Simulation summary

[PBE0-D3(BJ)//ωB97X-D3(BJ)] gas-phase ligand exchange Si(CH3)3(N(CH3)2) + BH3 → SiH(CH3)3 + BH2N(CH3)2 (remark: not checked against measurements): ΔH‡ (298 K, singlet path, vs. separated reactants) = -50.3 kJ mol⁻¹
[optB88-vdW//r2SCAN+rVV10] bare TiN(100) surface, reaction Ru(tmm)(CO)3 → Ru(tmm)(CO)2* + CO* (Ru(tmm)(CO)3 = tricarbonyl(trimethylenemethane)ruthenium) at a full inhibitor layer of trichloro(propyl)silane (bound by Si(nPr)Cl3 → SiC3H7Cl2* + Cl*; 1.7 per nm²), less one molecule per cell,, 1.78 nm² periodic slab model (remark: not checked against measurements; from a constrained structure, not a true saddle; its electronic state is in doubt): TS energy relative to separated reactants = -0.34 eV, reaction barrier from the adsorbed state = 0.96 eV, shift of the transition-state energy by the inhibitor, inhibited less uninhibited surface, each at its best site = 0.23 eV
[HSE06-D3(BJ) on r2SCAN+rVV10 geometries] single H2 molecule on suspended single-layer h-BN containing a one-ring, six-atom vacancy with 6 singly H-terminated edge atoms, physisorbed: computed electronic bandgap at the Gamma point (periodic sheet, 72 atoms) = 5.69 eV
[r2SCAN+rVV10] amorphous InGaZnO4 with 6.9 OH/nm², reaction HfCl4 → HfCl4* (between the inhibitors) at a full inhibitor layer of (dimethylamino)trimethylsilane (bound by SiMe3(NMe2) + H* → SiC3H9* + C2H7N; 3.4 per nm²), less one molecule per cell,, 1.16 nm² periodic slab model (remark: not checked against measurements; one patch of a glass that a learned potential made; the slab has a lower form; the top may be a constrained point on the way into the layer): TS energy relative to separated reactants = -0.26 eV, reaction barrier from the adsorbed state = 0.25 eV
[PBE0-D3(BJ)/SMD//B3LYP-D4] aqueous cleavage of the Si-C bond of SiF-CH2 at a corner of the cage Si4(CH2)6, whose other corners bear H (a cluster model of SiC) by HF, 3 additional explicit water molecules, 1 M etchant, associative mechanism (remark: this method missed its lab check): Gibbs free energy of activation ΔG‡ at 25 °C for the greatest climb from the reactants or any previously reached minimum = 174.4 kJ mol⁻¹, lg(k/s⁻¹) per bond from Eyring theory at 25 °C and c(etchant) = 1 mol/L = -17.8
[CCSD(T) with measured sublimation enthalpies and rev-vdW-DF2's formation energy of the solid] reaction Rh(C2H4)2Cp(g) + AlCl3(g) + 2 H2(g) → RhAl(s) + CpH(g) + 2 C2H4(g) + 3 HCl(g): reaction enthalpy at 298 K = 1.20 eV
[r²SCAN] Pd2In3 intermetallic [P-3m1, No. 164] (remark: not checked against measurements): electron-phonon mass enhancement parameter λ = 0.247, a-axis transport EPC constant = 0.259, transport electron-phonon coupling constant λtr along c = 0.245, ω_log = 11.3 meV
[r2SCAN on r2SCAN+rVV10 geometries] pristine Ru(0001), surface Ru atom (bonded to 9 Ru, and to S of the adsorbate; level with the adsorbate-free surface's top heavy atom) beside reacted MeSO3H (split into CH3O2S (on Ru) and OH (on Ru)), coverage 0.99 × 10¹⁴ cm⁻² (remark: other products may be lower): ground-state QTAIM charge of Ru = -0.01 e, Bader atomic charge q(Ru) in the core-hole final state, hole charge counted = -0.29 e
[r²SCAN] nickel monoaluminide (NiAl) [Pm-3m, No. 221], under equibiaxial tensile strain in the (110) plane, relaxed along the normal (remark: not checked against measurements): theoretical biaxial strength at the first true-stress peak = 20.6 GPa, biaxial engineering strain ε_peak corresponding to the peak stress = 12 %, ideal-strength-to-biaxial-modulus ratio = 0.057
[r²SCAN] vanadium aluminum carbide (V2AlC) [P63/mmc, No. 194], H interstitial migration (remark: not checked against measurements): activation barrier for 3D migration neglecting zero-point vibrational energy = 2.19 eV, zero-point-corrected energy barrier to three-dimensional migration = 2.28 eV
[r2SCAN+rVV10] one V atom on free-standing graphene with a six-atom hole (one ring) whose 6 rim atoms are replaced by N, where it lands (remark: this method missed its lab check): distance from the sheet's mid-plane = 0.00 Å
[r2SCAN+rVV10] barium-doped Hf0.5Zr0.5O2, monoclinic P21/c polymorph, 3.12% cation-site substitution, 1.56% of O sites vacant as compensation, on a (111) polar-phase template at 0% epitaxial strain, in its own energetically favored orientation, one Zr16Hf15BaO63 quasirandom configuration (remark: not checked against measurements; the monoclinic phase is strongly distorted): short lattice constant of the pseudocubic cell = 5.105 Å, intermediate-length cell edge in the pseudocubic setting = 5.202 Å, longest pseudocubic lattice parameter = 5.390 Å
[LAK on r2SCAN geometries] amorphous indium gallium zinc oxide with an atomic ratio of In:Ga:Zn = 2:3:1, O atom (bonded to 3 Ga at 1.85 to 1.90 Å) (the higher in coupling of 2 such), defect-free quenched configuration #1 (remark: such values missed their lab check; a learned potential made the glass): ¹⁷O C_Q = 5.66 MHz
[transition-state theory on CCSD(T)//PBE0-D3(BJ)] the gas-phase reaction Ca(OEt)2 → CaH(OEt) + MeCHO (remark: not checked against measurements; the saddle lies below the separated products): common logarithm of the unimolecular rate coefficient in the high-pressure limit (s⁻¹), 200 °C = -6.2, common logarithm of the unimolecular rate coefficient in the high-pressure limit (s⁻¹), 300 °C = -1.8, common logarithm of the unimolecular rate coefficient in the high-pressure limit (s⁻¹), 400 °C = 1.3
[RPBE//r2SCAN+rVV10] initially bare bixbyite In2O3(111), after adsorbing 6.8 HBr per nm², reaction HBr(g) → HBr(surface, split or whole), 1.78 nm² cell (remark: not checked against measurements; a rebuilt layer, which a real surface needn't reach): mean energy of reaction for building up this coverage from zero = -1.17 eV, mean energy of reaction for raising the coverage from 5.1 per nm² to this value = -0.95 eV
[LAK + Boltzmann transport] Al3Lu(111) (L1_2, Cu3Au prototype) with one N* adsorbate per cell, surface unit cell of area 120 Å² (remark: the same calculation in r2SCAN missed its lab check on pure metals): degree of diffuse electron scattering, 1 - p (0 when purely specular) = 0.711, (ρ_film − ρ0)·t/2 for a thick film with two identical surfaces = 15.72 μΩ cm nm, σd (diffuse scattering, per defect) = 8.1 Å², Δ(ρt) relative to the clean surface, per defect per nm² = 1.78 μΩ cm nm
[rev-vdW-DF2//r2SCAN+rVV10] β-phase Si3N4(0001) with 6.0 NH2 and 6.0 NH per square nanometre and WCl5 adsorbed on it, molecularly adsorbed at 0.67 per nm² (remark: not checked against measurements): adsorption energy (negative if bound) = -1.39 eV
[r2SCAN with HSE06 band edges] α-quartz GeO2 [P3121], Al on Ge's site, with the pure elements as reservoirs (remark: not checked against measurements): midgap formation energy = -1.98 eV, equilibrium charge state for a mid-gap Fermi level = -1 e
[detailed balance with unit sticking on RPBE//rev-vdW-DF2] adsorbed AlCl3 on the Al-terminated γ-TiAl(110) surface (remark: the same calculation in rev-vdW-DF2 missed its lab check on binding energies): log10 of the desorption rate constant in s⁻¹ at 200 °C = 4.2, log10 of the desorption rate constant in s⁻¹ at 300 °C = 6.3, log10 of the desorption rate constant in s⁻¹ at 400 °C = 7.7
[optB88-vdW//rev-vdW-DF2] Ir(EtCp)(chd) adsorbed on Ir(111) precovered with 1.2 (EtCp) per nm², 1.61 nm² cell, chd: 1,3-cyclohexadiene (remark: the same calculation in rev-vdW-DF2 missed its lab check on clean surfaces): adsorption energy E_ads (negative = bound) = -1.20 eV, change in adsorption energy relative to the clean surface (positive = weaker binding) = 0.19 eV
[DD-RSH-CAM] 2H-WSe2 [P63/mmc], Si on Se's site (remark: a charge may not be stable): ε(-/2-) − Ev = 1.31 eV, Ec − ε(-/2-) = 0.20 eV
[r2SCAN+rVV10//rev-vdW-DF2] the reaction cyclo[CH2CHCHCHCHCH]* → C6H6* + H* on W(110) (remark: not checked against measurements): reaction energy for separately adsorbed reactants and products = -0.91 eV
[PBEsol on HSE06 geometries] La-doped HfO2/SiO2 on Si(001), model's 2 Si atoms bonded to three Si and one H in the Si in a stack (remark: atoms' shifts narrowly missed their lab check; one small model of the interface; the frozen core made Si's shifts 12% too large in test molecules): mean Si 2p chemical shift (initial state) from the average binding energy in the bulk-like Si region = -0.28 eV, minimum Si 2p binding energy shift without final-state screening, measured from the average line inside the silicon = -0.32 eV, maximum initial-state Si 2p core-level shift relative to the mean line inside the Si = -0.24 eV
[r²SCAN] amorphous indium-gallium oxide (2:1 In:Ga), In atom (neighbours O at 2.10, 2.15, 2.16, 2.20, 2.25 and 2.46 Å; nearest metal In at 3.13 Å; 5.1 Å from the defect) at an O vacancy (charge +1; the missing O was bonded to 2 In and 1 Ga; nearest metals In at 1.8 Å, In at 2.1 Å, Ga at 2.6 Å, Ga at 3.2 Å and Ga at 3.4 Å) (remark: a learned potential made the glass; this form is never the stable one in HSE06): Ns↑ − Ns↓ in the atom's PAW sphere = 0.005 electrons, p spin population ρp inside the atom's PAW sphere = 0.003 electrons, l = 2 spin population in the atom's PAW augmentation sphere = 0.001 electrons
[ωB97M-V//ωB97X-D3(BJ)] gaseous Hf(vinyl)Cl2, name: dichloro(vinyl)hafnium (remark: not checked against measurements): AEA = 1.24 eV
[ωB97X-D3(BJ)] gaseous SnCl4(SMe2)⁺, doublet, in loosely held pieces, cation of: tetrachloro(dimethyl sulfide)tin: Hirshfeld charge of the tin atom = 0.59 e, lowest Hirshfeld partial charge on any Cl atom = -0.12 e, most positive Hirshfeld charge on a single Cl atom = -0.08 e, Sn Hirshfeld spin population = 0.01, lowest Hirshfeld spin population among the chlorine atoms = 0.00, maximum Hirshfeld spin population on a single Cl atom = 0.12
[PBEsol ΔSCF on r2SCAN+rVV10 geometries] α-cristobalite SiO2(101) with 4.9 single silanols per nm², C atom (in C8H19N2OW; bonded to N and 3 C; one of 2 alike) of the adsorbed product of the step O-W(NtBu)2(NMe2)* + H2O → O-W(NtBu)2(OH)* + HNMe2 (earlier: W(NtBu)2(NMe2)2 binds at O-H and loses NMe2 as HNMe2), coverage 0.61 per nm² (remark: its lab check passed, but had no case like this; the product may have lower forms): BE(C 1s) relative to E_vac of the surface prior to adsorption (single-line experimental calibration) = 291.23 eV
[scalar-relativistic CCSD(T)] free pair of neutral scandium and copper atoms, head-on impact, CM-frame energies, lowest electronic state obtained (remark: not checked against measurements; less sure, as one determinant describes the pair poorly): distance of closest approach r0 at E = 10 eV = 1.428 Å, distance of closest approach r0 at E = 30 eV = 1.190 Å, distance of closest approach r0 at E = 100 eV = 0.932 Å
[optB88-vdW//PBE0-D3(BJ)] gas-phase reaction SiH3N(C(CH3)(NCH3))(CH3) → SiHN(C(CH3)(NCH3))(CH3) + H2 (remark: not checked against measurements): molar enthalpy of reaction at 298 K = 97.3 kJ mol⁻¹
[scalar-relativistic r2SCAN] free pair of neutral zinc and palladium atoms, spin treatment: unrestricted, state: lowest found: expectation value of S² at a separation of 1.3 Å = 0.00, expectation value of S² at a separation of 1.4 Å = 0.00, expectation value of S² at a separation of 1.5 Å = 0.00, expectation value of S² at a separation of 1.6 Å = 0.00, expectation value of S² at a separation of 1.8 Å = 0.00, expectation value of S² at a separation of 2 Å = 0.00
[HSE06-D3//r2SCAN+rVV10] bis(1,4-di-tert-butyl-1,4-diazabutadiene)cobalt adsorbed on hydroxylated α-Al2O3(0001), with 15.3 bridging OH per nm², molecularly adsorbed at 0.73 per nm² (remark: not checked against measurements): adsorption energy (negative if bound) = -1.26 eV
[harmonic transition-state theory on r2SCAN+rVV10//rev-vdW-DF2] surface reaction SiH4* + I* → SiH3* + HI* on the Si-terminated TaSi2(10-12) surface (remark: the same calculation in rev-vdW-DF2 missed its lab check on barriers; the barrier may be far too high, as the path may not begin at the reactant's lowest pose): log10 of the backward rate constant in site⁻¹ s⁻¹ at 300 °C and unit coverages = 9.3